Computed values

Formula & Space group & System & Theory & Remark & Result \\
\hline
complex of one oxygen vacancy and added SH near the boundary between an amorphous SiO$_{2}$ film and the underlying amorphous InGaZnO$_{4}$ (atomistic model 2) & - & depth in a-InGaZnO$_{4}$ = 0.5 Å, relative to interface 1 & DFT (r2SCAN) & one site in one model; includes a wider rearrangement of the stack; the passivant doesn't stay bonded at the defect; not checked against measurements & E$_{b}$ (positive if bound) relative to an isolated SH radical at fixed charge +1 4.63 eV \\
coherent, periodic (111) multilayer of perovskite-phase SrTiO$_{3}$ and LaScO$_{3}$ & - & alternating 2 and 2 cation layers, stress-free, space group P1, pseudocubic axes with a ≤ b ≤ c & DFT (PBEsol) & not checked against measurements & a 3.955 angstrom; unit-cell edge length b 3.963 angstrom; lattice parameter c 3.966 angstrom; V per formula unit 62.17 Å³; mean bridging-anion bond angle between neighbouring octahedra 156.8 °; maximum angular distortion of the unit cell from 90° 0.1 ° \\
Hf in place of Ti at the 180° domain wall on (100) in tetragonal BaTiO3 & - & with a and b clamped to SrTiO3, charge 0, defect at (0.5, 0.5, 0.5) of the non-polar parent's cell, one defect per 65 Å² of wall & HSE06 on r²SCAN+rVV10 geometries & not checked against measurements & binding energy of the defect to the domain wall, positive for attraction 0.027 eV; magnitude of the energy change of the defect from one domain to the other 0.000 eV \\
reduced-density amorphous InGaZnO$_{4}$ (ρ = 5.53 g cm⁻³) & - & Zn atom (bonded to 3 O; to 4 O without the defect; 3.23 Å from the defect) at an O vacancy holding one H (charge -1; as H on metal; the missing O was bonded to 2 In and 1 Ga; nearest metals In at 1.4 Å, In at 2.1 Å, Ga at 2.7 Å, Ga at 3.2 Å and Zn at 3.2 Å) & HSE06 on r²SCAN geometries & such values missed their lab check; a learned potential made the glass; it may ionize in a larger cell; metals trap two of the electrons, and in HSE06 such forms are almost never as stable as charge +1 & QCC C_Q for Zn-67 50.8 MHz \\
a free-standing (001) film of 6 cation layers cut from brookite (Pbca) TiO2 & - & indexed on a 9.2 × 5.4 × 5.1 Å cell, with 1 H2O taken up on each face per 50 Å² cell & r²SCAN+rVV10 & not checked against measurements & diagonal component of the surface stress tensor along the 5.44 Å cell edge (tension positive) 1.73 N/m; surface stress perpendicular to the 5.44 Å cell edge (tensile positive) 0.42 N/m; magnitude of the surface shear stress along the 5.44 Å cell edge 0.02 N/m \\
electron-attachment-induced fragmentation of vapor-phase NbO$_{2}$Cl into NbOCl⁻ and neutral O & - & - & r²SCAN-D4//ωB97X-D3(BJ) & not checked against measurements & 0 K thermochemical limit for the reaction 5.18 eV \\
diffusion of the Si vacancy in bulk C54 TiSi2 & - & - & rev-vdW-DF2 & the same calculation in r2SCAN missed its lab check & migration barrier E$_{m}$ 0.36 eV \\
F_i defect in amorphous In-Ga oxide, cation ratio In:Ga = 1:2 & - & fluoride site at q = -1, F–Ga bond lengths 1.91 and 2.29 Å, Fermi level at the CBM, referenced to ½F$_{2}$ & DD-PBE0 & a learned potential made the glass; not checked against measurements; one site in one model & E^f (q = -1) -3.76 eV \\
a-SiO$_{2}$ (4.1 OH/nm²) & - & inhibitor layer of imidazole (bound by imidazole → imidazole*), A = 1.45 nm² per cell & optB88-vdW//r²SCAN+rVV10 & r2SCAN+rVV10 missed its lab check on layers' densities and losses; one patch of a glass that a learned potential made; the slab has a lower form; this layer may not form & θ$_{sat}$, until sites run out or further molecules gain over 0.5 eV less than the first 4.1 molecules per nm² \\
InEt3 adsorbed on hydroxylated α-Al2O3(0001), with 15.3 bridging OH per nm² & - & associative (non-dissociative) adsorption at 0.73 nm⁻² & rev-vdW-DF2//r²SCAN+rVV10 & not checked against measurements & adsorption energy, negative when adsorption is favourable -1.17 eV \\
bare W(110) slab & - & reaction [C5H7O2]* + MoCl5 → Cl* + [C5H7O2]MoCl4* at a full inhibitor layer of acetylacetone (enol) (bound by Hacac → C5H7O2* + ½ H2; 2.7 per nm²), 1.48 nm² supercell, gas pressure 10 Pa & transition-state theory on optB88-vdW//r²SCAN+rVV10 & not checked against measurements; a lower path may exist; from a constrained structure, not a true saddle; the top may be a constrained point on the way into the layer; with estimated vibrations & Arrhenius parameter E$_{a}$ for the rate constant from the adsorbed state at 400 °C 0.57 eV; log10 of the rate constant from the adsorbed state in s⁻¹ at 400 °C 9.3; log10(r$_{fwd}$ / s⁻¹) per site at 400 °C, reverse reaction neglected 2.2 \\
tetragonal WSi$_{2}$ (tungsten disilicide) & I4/mmm & Al diffusing by the vacancy mechanism, occupying the Si lattice site, associated with a missing Si atom & DFT (r2SCAN) & - & q$_{Bader}$(Al) at the transition state 2.05 e; magnetic moment of Al at the transition state 0.0 Bohr magnetons; relaxation volume at the saddle point 1.6 Å³; nearest aluminum-silicon distance at the transition state 2.56 angstrom; nearest aluminum-tungsten distance at the transition state 2.64 angstrom \\